Calculations on a V_O–H complex near the Al₂O₃/GaN(0001) interface (interface 1 between GaN (Ga face, (0001)) and amorphous Al₂O₃, 1.1 Å into the Al₂O₃) with HSE (remark: one site in one model; a metastable level; the passivant doesn't stay bonded at the defect; includes a wider rearrangement of the stack; this method missed its lab check) yield a (+3/+2) charge transition level above the VBM of GaN of 2.33 eV and a (+2/+1) charge transition level above the VBM of GaN of 0.33 eV.
Calculations on an interface-adjacent O interstitial in the HfO₂/GaN(0001) heterostructure (1.0 Å into the amorphous HfO2 from interface 1, the Ga face, (0001), of GaN against HfO2, bonded to 2 Ga + 1 N at charge +2, bonded to 1 Ga + 2 Hf at charge -2) with HSE (remark: one site in one model; includes a wider rearrangement of the stack; the defect moves or rebonds away from this site; not converged with the cell's size; this method missed its lab check) yield a (0/-2) charge transition level above the VBM of GaN of 0.91 eV, a conduction band minimum of GaN minus the (0/-2) charge transition level of 2.30 eV, a (0/-2) charge transition level above the VBM of amorphous HfO₂ of 1.91 eV and an EC − Et (0/-2, a-HfO₂) of 3.64 eV.
With r²SCAN, we obtain for vacant N site near the boundary between Al₂SiO₅ and GaN(0001) (in GaN, 6.1 Å from interface 2 (GaN (0001̄), N face, against Al₂SiO₅), 4 Ga neighbours) (remark: one site in one model; a metastable level in HSE06; not converged with the cell's size; an unsure charge correction; the same calculation in HSE06 missed its lab check) a (+3/+2) charge transition level above the VBM of GaN of 0.42 eV.
With HISS, we obtain for O_i near the SiO₂/GaN interfaces (polar faces of GaN) (interface 1: Ga-face GaN(0001)/SiO₂, 0.1 Å into GaN, coordination: 2 Si (q = 0), 2 Ga (q = -2)) (remark: one site in one model; the defect moves or rebonds away from this site; the same calculation in HSE06 missed its lab check) a (0/-1) charge transition level above the VBM of GaN of 2.61 eV.
Calculations on an N dangling bond backed by three Ga, with the N replaced by S, near the Si₃N₄/polar GaN interfaces (1.0 Å deep in GaN, interface 2, N-face (0001̄) GaN/Si₃N₄) with HISS (remark: one site in one model; a metastable level in HSE06; the carrier is trapped on other atoms nearby; the same calculation in HSE06 missed its lab check) yield a (+1/0) charge transition level above the VBM of GaN of 1.22 eV.
Calculations on an N vacancy with added 2 H near the interface of pseudomorphic Al0.25Ga0.75N on GaN(0001) (1.0 Å into the Al0.25Ga0.75N from interface 1, the Ga face, (0001), of GaN against Al0.25Ga0.75N) with HSE (remark: one site in one model; this method missed its lab check) yield a (+3/+1) charge transition level above the VBM of GaN of 1.01 eV.
Calculations on a Ga vacancy near the interface of pseudomorphic Al0.5Ga0.5N on GaN(0001) (3.5 Å into the Al0.5Ga0.5N from interface 2, the N face, (000-1), of GaN against Al0.5Ga0.5N, at a site bonded to 4 N) with r²SCAN (remark: one site in one model; one charge is only metastable; a broken-symmetry spin state; the same calculation in HSE06 missed its lab check) yield a (+1/0) charge transition level above the VBM of GaN of -0.15 eV.